{"formula": "CaGe3Te4", "sg": "Pm", "xc": "revTPSS", "calculated band gap [eV]": 0.49}
{"formula": "ordered In0.4Al0.6N", "sg": "C2/m", "case": "+1% biaxial strain in the (001) plane", "xc": "GGA-PBEsol", "remark": "doubtful", "average electron effective mass [mₑ]": 0.32}
{"formula": "Cu2CrSe4", "sg": "P-42m", "xc": "LDA", "remark": "doubtful: it includes the strain energy of another functional's geometry", "formation energy per atom [eV per atom]": -0.22}
{"formula": "BaCu3O4", "sg": "Pm-3n", "xc": "r²SCAN", "density [g/cm3]": 6.479, "average nearest-neighbor distance [Å]": 2.129, "lattice parameter along the a axis [Å]": 5.857, "average distance from the Ba site to its 8 nearest neighbors [Å]": 2.536}
{"formula": "Ga2NP", "sg": "Cm", "xc": "r²SCAN", "V/N [Å³ per atom]": 15.4}
{"formula": "NbNiGe", "sg": "Pnma", "case": "-2% biaxial strain in the (001) plane", "xc": "GGA-PBEsol", "mean density of states in a window of roughly ±0.4 eV centred on EF [states/eV per atom]": 0.626, "E_strain [meV/atom]": 12.55, "mean biaxial stress (tension positive) [GPa]": -7.156}
{"formula": "LaHgSbS", "sg": "R-3m", "xc": "GGA-PBEsol", "V/N [Å³ per atom]": 27.9}
{"formula": "Y3Co3Sn", "sg": "Cmcm", "xc": "LDA", "net spin moment [Bohr magnetons per atom]": 0.24}